Simulation summary

We ran r2SCAN meta-GGA on a missing nitrogen atom with 2 added hydrogen atoms near the GaN(0001)/Al2SiO5 interface (Ga-face GaN(0001)/Al2SiO5, interface no. 1, 1.5 Å on the GaN side) (remark: one site in one model; the defect moves or rebonds away from this site; includes a wider rearrangement of the stack; not checked against measurements) and found that its energy change upon passivation, with atoms supplied by or released as H2 molecules and the Fermi energy at the center of the GaN bandgap (negative when exothermic) is 1.31 eV.
We ran r2SCAN meta-GGA on defect complex of C_O and H near the interface of amorphous HfO2 on amorphous In2O3 (6.4 Å into the a-In2O3 from interface 1) (remark: one site in one model; includes a wider rearrangement of the stack; an unsure charge correction; its depth differs with its charge; not checked against measurements) and found that its defect passivation energy, H2 molecule reference, mid-gap Fermi level of amorphous In2O3 (negative = energy released) is -1.91 eV.
When a Si dangling bond (backed by three O) with added H near the interface of SiO2 on Si0.5Ge0.5(001) strained to Si (3.2 Å into the a-SiO2 from interface 2) is calculated with r2SCAN meta-GGA (remark: one site in one model; a lower structure may be missing; the same calculation in HSE06 missed its lab check), the energy change upon passivation, with atoms supplied by or released as H2 molecules and the Fermi energy at the center of the Si0.5Ge0.5 bandgap (negative when exothermic) is -1.88 eV.
We ran r2SCAN meta-GGA on Al on Ga's site with added H near the interface of amorphous Al2O3 on β-Ga2O3(-201) (0.5 Å into β-Ga2O3 from interface 1) (remark: one site in one model; not checked against measurements) and found that its passivation reaction energy (negative if exothermic) exchanging atoms with H2 molecules (Fermi level at mid-gap of β-Ga2O3) is -0.79 eV.
When N_O+H near the a-SiO2/a-InGaZnO4 interface (model 2) (1.5 Å into the a-InGaZnO4 from interface 1) is calculated with HISS (remark: one site in one model; the defect moves or rebonds away from this site; an unsure charge correction; the passivant doesn't stay bonded at the defect; a nearby site is lower; a lower state of another sort isn't counted; includes a wider rearrangement of the stack; its depth differs with its charge; not checked against measurements), the defect passivation energy, H2 molecule reference, mid-gap Fermi level of amorphous InGaZnO4 (negative = energy released) is -1.57 eV.
When a Si vacancy with added 3 H near the interface of SiO2 on the polar faces of 4H-SiC (0.7 Å into the 4H-SiC from interface 1, the Si face, (0001), of 4H-SiC against SiO2) is calculated with HISS (remark: one site in one model; the defect moves or rebonds away from this site; includes a wider rearrangement of the stack; the passivant doesn't stay bonded at the defect; its rebonding leaves an atom further out short of a bond; its depth differs with its charge; not checked against measurements), the reaction energy ΔE for passivation with H2 molecules as the atom reservoir (ΔE < 0 if exothermic, EF at midgap in 4H-SiC) is -4.36 eV.
When a near-interface V_O–H defect in the o-Hf0.5Zr0.5O2(100)/a-SiO2 stack (depth into orthorhombic Hf0.5Zr0.5O2 from interface 2: 0.3 Å) is calculated with HISS (remark: one site in one model; the defect moves or rebonds away from this site; the passivant doesn't stay bonded at the defect; a nearby site is lower; a lower state of another sort isn't counted; includes a wider rearrangement of the stack; its depth differs with its charge; not checked against measurements), the passivation ΔE (exothermic negative) for atom exchange with H2 molecules, Fermi level at mid-gap in orthorhombic Hf0.5Zr0.5O2 is 0.09 eV.
When F on N's site with added H near the interface of Si3N4 on the polar faces of GaN (6.1 Å into the GaN from interface 1, the Ga face, (0001), of GaN against Si3N4) is calculated with HISS (remark: one site in one model; not checked against measurements), the energy change upon passivation, with atoms supplied by or released as H2 molecules and the Fermi energy at the center of the GaN bandgap (negative when exothermic) is 0.77 eV.
We ran HSE06 hybrid DFT on N on O's site with added H near the interface of amorphous Al2O3 on amorphous InGaZnO4 (0.6 Å into the amorphous InGaZnO4 from interface 2) (remark: one site in one model; includes a wider rearrangement of the stack; an unsure charge correction; its depth differs with its charge; the passivant doesn't stay bonded at the defect; not checked against measurements) and found that its defect passivation energy, H2 molecule reference, mid-gap Fermi level of amorphous InGaZnO4 (negative = energy released) is -1.52 eV.
When an O vacancy with added 2 H near the interface of amorphous Al2O3 on ZnO(11-20) (0.5 Å into the a-Al2O3 from interface 1) is calculated with HSE06 hybrid DFT (remark: one site in one model; a lower structure may be missing; not checked against measurements), the energy change upon passivation, with atoms supplied by or released as H2 molecules and the Fermi energy at the center of the ZnO bandgap (negative when exothermic) is -0.68 eV.
We ran HISS on an O vacancy with added 2 H near the interface of SiO2 on Si0.75Ge0.25(110) strained to Si (0.3 Å into the a-SiO2 from interface 1) (remark: one site in one model; not checked against measurements) and found that its energy change upon passivation, with atoms supplied by or released as H2 molecules and the Fermi energy at the center of the Si0.75Ge0.25 bandgap (negative when exothermic) is -0.72 eV.
We ran HISS on H added to a regular Si-Si bond near the interface of SiO2 on unstrained Si0.25Ge0.75(001) (in the Si0.25Ge0.75, 0.7 Å away from interface 2) (remark: one site in one model; not checked against measurements) and found that its energy change upon passivation, with atoms supplied by or released as H2 molecules and the Fermi energy at the center of the Si0.25Ge0.75 bandgap (negative when exothermic) is 0.99 eV.